DFT results

According to DFT (PBEsol), Zr<sub>4</sub>Cu<sub>4</sub>HgGe (space group Cmmm) has a computed band gap of 0.00 eV.
According to DFT-LDA, ZrSnHf<sub>2</sub>Si<sub>2</sub>O<sub>12</sub> (space group C2) (-2% uniaxial strain along [010]) (remark: doubtful) has a hole effective mass (harmonic mean over directions) of 3.663 mₑ.
According to DFT (PBEsol), MgGe<sub>2</sub>O<sub>5</sub> (space group Cmcm) (at 5 GPa) has a computed minimum direct band gap of 2.844 eV.
According to PBE+D3(BJ), HfPtS<sub>4</sub> (space group P2/m) (+1.5% biaxial strain in the (100) plane) has a maximum first-shell Pt–neighbour separation r<sub>max</sub> of 2.445 Å and an out-of-plane strain ε<sub>⊥</sub> for the (100) orientation of -1.338 %.